Computed values

Sr4Ca2PbSnO2 [Cmmm]; r2SCAN+rVV10; enthalpy of formation: -1.73 eV per atom
FeCN3H6S2 [P-1]; hybrid DFT (HSE06); calculated energy band gap: 2.84 eV
MgRu2O8 [P1, no. 1]; hybrid DFT (HSE06); calculated energy band gap: 0.58 eV
Cr2MoO6 [Pbcn]; hybrid DFT (HSE06); calculated energy band gap: 1.52 eV
Cr4HfTe5 [P-6m2, no. 187]; DFT (r2SCAN); bulk modulus: 68 GPa
ScNiAg3Bi3 [Pmm2, no. 25]; r2SCAN+rVV10; D_calc: 9.87 g/cc; formation energy ΔEcp relative to the most competing phases: 56 meV per atom; cohesive energy (E_coh): 3.50 eV per atom; N(EF): 0.27 per eV per atom
Sb2B3N3Te3 [P321, no. 150]; diffusion Monte Carlo on cohesion (with LDA's fixed nodes); diffusion Monte Carlo cohesive energy: 4.88 eV per atom
Ag2CdSiS4 [Pmn2_1, no. 31]; r2SCAN+rVV10; net spin moment: 0.00 μB per atom